DFT results

Compound & Space group & System & Method & Calculated band gap [eV] \\
\hline
InGa6As7 & R3m & -2.4% biaxial strain in the (0001) plane, other dimensions held & GW (G₀W₀@r2SCAN) & 1.32 \\